Q: What does DFT (r2SCAN) give for CGe6PbSi6 in R3m, no. 160?
A: The cell volume per atom is 21.0 Å^3/atom.